Computed values

DFT-r2SCAN run on AlB2-type scandium diboride finished: electron-phonon resistivity at 300 K = 8.7 μΩ cm [measured: resistivity = 55 μΩ cm (293 K, approximate, read from a figure)]